{"formula": "SrLaGaO4", "sg": "No. 107", "case": "(110)-plane biaxial strain: +1.5%, cell clamped out of plane", "xc": "DFT (PBEsol)", "remark": "doubtful", "hole conductivity effective mass (directional harmonic mean) [mₑ]": 2.483}
{"formula": "GaSb4As5", "sg": "No. 8", "xc": "r2SCAN meta-GGA", "hole conductivity effective mass (directional harmonic mean) [mₑ]": 0.404}
{"formula": "Al4AsSb3", "sg": "No. 8", "xc": "DFT (PBE)", "hole conductivity effective mass (directional harmonic mean) [mₑ]": 0.180}
{"formula": "SnGeSTe", "sg": "No. 160", "case": "under +2.25% shear between [1-100] and [0001]", "xc": "r2SCAN+rVV10", "hole conductivity effective mass (directional harmonic mean) [mₑ]": 0.109, "energy difference ΔE with respect to the unstrained lattice [meV atom⁻¹]": 1.411, "σ_shear [GPa]": 0.765}
{"formula": "half-Heusler YNiSb", "xc": "r2SCAN meta-GGA", "hole conductivity effective mass (directional harmonic mean) [mₑ]": 0.229}
{"formula": "Ge5Si3", "sg": "No. 160", "xc": "GFN1-xTB (tight binding)", "hole conductivity effective mass (directional harmonic mean) [mₑ]": 0.142}
{"formula": "SnZnO2", "sg": "No. 99", "xc": "revTPSS", "hole conductivity effective mass (directional harmonic mean) [mₑ]": 0.843}
{"formula": "Mg5ZnO6", "sg": "No. 157", "xc": "r2SCAN meta-GGA", "hole conductivity effective mass (directional harmonic mean) [mₑ]": 1.327}
{"formula": "LuZn3PAs2", "sg": "No. 187", "case": "uniaxially strained by +0.5% along [0001]", "xc": "rev-vdW-DF2", "hole conductivity effective mass (directional harmonic mean) [mₑ]": 0.111, "energy difference ΔE with respect to the unstrained lattice [meV atom⁻¹]": 0.276, "uniaxial stress (tension positive) [GPa]": 0.690}
{"formula": "ScSbSeTe2", "sg": "No. 11", "case": "biaxially strained by -1.5% in the (001) plane", "xc": "r2SCAN+D3(BJ)", "hole conductivity effective mass (directional harmonic mean) [mₑ]": 0.515, "energy difference ΔE with respect to the unstrained lattice [meV atom⁻¹]": 3.506, "average in-plane normal stress (+ tensile, − compressive) [GPa]": -1.233}
{"formula": "ZnIn2O4", "sg": "Pnma", "case": "+1.2% uniaxial strain along [100]", "xc": "DFT (PBEsol)", "hole conductivity effective mass (directional harmonic mean) [mₑ]": 1.557, "energy difference ΔE with respect to the unstrained lattice [meV atom⁻¹]": 0.963, "uniaxial stress (tension positive) [GPa]": 2.108}
{"formula": "Ag6AsPS6", "sg": "No. 146", "case": "uniaxially strained by -1.2% along [0001]", "xc": "r2SCAN meta-GGA", "hole conductivity effective mass (directional harmonic mean) [mₑ]": 0.567}
{"formula": "GeSi4C5", "sg": "No. 160", "case": "using the SnSi4C5 cell parameters", "xc": "DFT (PBEsol)", "hole conductivity effective mass (directional harmonic mean) [mₑ]": 0.485}
{"formula": "Ba2SrZr3O9", "sg": "No. 65", "xc": "DFT (PBEsol)", "remark": "doubtful", "hole conductivity effective mass (directional harmonic mean) [mₑ]": 1.225}
{"formula": "cubic PbZrO3", "xc": "DFT (PBE)", "remark": "doubtful", "hole conductivity effective mass (directional harmonic mean) [mₑ]": 1.642}
{"formula": "B6N5P", "sg": "No. 146", "case": "biaxially strained by -1.2% in the (0001) plane", "xc": "DFT (PBEsol)", "hole conductivity effective mass (directional harmonic mean) [mₑ]": 0.774, "energy difference ΔE with respect to the unstrained lattice [meV atom⁻¹]": 5.722, "average in-plane normal stress (+ tensile, − compressive) [GPa]": -11.09}
{"formula": "Sr3PbF8", "sg": "No. 65", "xc": "PBE+D3", "remark": "doubtful", "hole conductivity effective mass (directional harmonic mean) [mₑ]": 4.264}
{"formula": "otavite (CdCO3)", "case": "biaxially strained by +4.5% in the (0001) plane", "xc": "MS2", "hole conductivity effective mass (directional harmonic mean) [mₑ]": 1.672}
{"formula": "Ge4P2BrCl", "case": "sheet, uniaxial strain εyy = +3%, y in-plane and ⊥ shortest lattice vector", "xc": "DFT-LDA", "remark": "doubtful", "hole conductivity effective mass (directional harmonic mean) [mₑ]": 2.378}
{"formula": "Bi2Te2S", "case": "sheet, +3.6% uniaxial strain along a shortest lattice vector, other dimensions held", "xc": "DFT (PBE)", "remark": "doubtful", "hole conductivity effective mass (directional harmonic mean) [mₑ]": 0.264}
{"formula": "Sn2PO4Cl", "sg": "No. 40", "xc": "DFT (PBEsol)", "hole conductivity effective mass (directional harmonic mean) [mₑ]": 0.656}
{"formula": "marcasite FeS2", "case": "(001)-plane biaxial strain: +3%, cell clamped out of plane", "xc": "WC", "remark": "doubtful", "hole conductivity effective mass (directional harmonic mean) [mₑ]": 1.607}
{"formula": "PbGeO2", "sg": "Pnma", "case": "on the lattice of CdGeO2", "xc": "DFT-LDA", "hole conductivity effective mass (directional harmonic mean) [mₑ]": 0.566}
{"formula": "NaAgCl2", "sg": "No. 156", "xc": "DFT (PBEsol)", "hole conductivity effective mass (directional harmonic mean) [mₑ]": 1.325}